Task: estimate the DFT-r2SCAN result for amorphous Co67Ta19Ni14 (remark: a learned potential made the glass).
Answer: volumetric mass density 11.21 g/cm³, ⟨CN⟩ 12.4, average bond length d<sub>avg</sub> 2.585 Å and formation energy per atom (E<sub>form</sub>) 0.0421 eV per atom

Q: What does DFT-r2SCAN give for a-Nb–La–Ge–Ti–O (12.4 at.% Nb, 8.8 at.% La, 7.5 at.% Ge, 3.9 at.% Ti and 67.3 at.% O) (remark: a learned potential made the glass)?
A: The static dielectric constant ε<sub>0</sub> is 17.9.

Task: estimate the DFT-r2SCAN result for a-La–Zr–Mg–Hf–O (12.2 at.% La, 11 at.% Zr, 8 at.% Mg, 6.8 at.% Hf and 62 at.% O) (remark: a learned potential made the glass).
Answer: static dielectric constant ε<sub>0</sub> 21.4

Q: What does DFT-r2SCAN give for a-Nb–Ta–Ti–O (20.8 at.% Nb, 6.1 at.% Ta, 2 at.% Ti and 71.1 at.% O) (remark: a learned potential made the glass)?
A: The static dielectric constant ε<sub>0</sub> is 25.4.

Q: What does DFT-r2SCAN give for a-Zr–Si–La–O–N (19.8 at.% Zr, 13.3 at.% Si, 2.9 at.% La, 50.5 at.% O and 13.4 at.% N) (remark: a learned potential made the glass)?
A: The static dielectric constant ε<sub>0</sub> is 16.9.

Task: estimate the r2SCAN with HSE06's shift result for a-Ti–Nb–Al–O (24.8 at.% Ti, 5 at.% Nb, 3.3 at.% Al and 66.9 at.% O) (remark: a learned potential made the glass).
Answer: calculated optical band gap E<sub>g</sub> from the Tauc plot 4.02 eV and n (λ = 633 nm) 2.346

Task: estimate the r2SCAN with HSE06's shift result for amorphous Ge27S56Te17 (remark: a learned potential made the glass; this method failed a lab check: Tauc gap, between like materials).
Answer: calculated optical band gap E<sub>g</sub> from the Tauc plot 1.47 eV

Q: What does r2SCAN with HSE06's shift give for a-Bi–Pb–Te–O (15.2 at.% Bi, 9.4 at.% Pb, 14.4 at.% Te and 61 at.% O) (remark: a learned potential made the glass)?
A: The calculated optical band gap E<sub>g</sub> from the Tauc plot is 3.27 eV and the n (λ = 633 nm) is 2.326.

Task: estimate the DFT-r2SCAN result for CoTaP metallic glass (atomic ratio Co:Ta:P = 68:18:14) (remark: a learned potential made the glass).
Answer: volumetric mass density 10.64 g/cm³, ⟨CN⟩ 12.2, average bond length d<sub>avg</sub> 2.568 Å and formation energy per atom (E<sub>form</sub>) -0.128 eV per atom

Q: What does r2SCAN with HSE06's shift give for a-AsSeS (atomic ratio As:Se:S = 27:68:5) (remark: a learned potential made the glass)?
A: The n (λ = 1550 nm) is 2.747.

Q: What does r2SCAN+rVV10 give for a-Hf–Lu–Y–O (21.4 at.% Hf, 10 at.% Lu, 4.3 at.% Y and 64.3 at.% O) (remark: a learned potential made the glass)?
A: The volumetric mass density is 9.055 g/cm³, the E-modulus is 145 GPa, the ⟨CN_cation⟩ is 6.46, the average bond length d<sub>avg</sub> is 2.177 Å and the formation energy per atom (E<sub>form</sub>) is -3.78 eV per atom.

Q: What does r2SCAN with HSE06's shift give for a-SiC:H (20 at.% Si, 42 at.% C and 38 at.% H, mass density 1.553 g cm⁻³) (remark: a learned potential made the glass; this method failed a lab check: refractive index)?
A: The n (λ = 633 nm) is 1.797.